First-principles data

## orthorhombic Cu₂O₃ (space group Fdd2, orthorhombic), at 300 K
r²SCAN results
a-axis κ_ph within one 100 nm crystallite: 20 W/m-K
single-grain lattice thermal conductivity κ_l (b axis, 100 nm grain): 13 W/m-K
lattice thermal conductivity along the c axis within a single 100 nm grain: 8.5 W/m-K